Calculated properties

Compound & Symmetry & System & Functional & Remark & Relative energy E_rel (reference: Pmmn structure) [meV atom⁻¹] \\
\hline
Ta₂O₅ & Cmmm, No. 65 & - & DFT-PBEsol & doubtful: it includes the strain energy of another functional's geometry & -0.050 \\
HfZrO₄ & I4₁/a, No. 88 & - & MACE-MPA-0 (machine-learned potential) & - & -0.98 \\
CoSi & Pnma, No. 62 & - & DFT (r2SCAN) & doubtful: it includes the strain energy of another functional's geometry & -99.84 \\
CuTe & P6₃/mmc, No. 194 & - & DFT (LDA) & doubtful: it includes the strain energy of another functional's geometry & 39.11 \\
dyscrasite (Ag₃Sb) & Pmm2, No. 25 & - & PET-OMAD-S (machine-learned potential) & - & 56.66 \\
Hg₂STe & R3̄m, No. 166 & - & MACE-MPA-0 (machine-learned potential) & - & 12.00 \\
MgCo2O4 & Fd-3m & started as Fd-3m & WC & doubtful: it includes the strain energy of another functional's geometry & -47.86 \\
Cu₃Sn & P6₃/mmc, No. 194 & - & LDA (VWN) & doubtful: it includes the strain energy of another functional's geometry & -5.78 \\
Nb2O5 & I4/mmm & - & DFT-PBEsol & - & 134.2 \\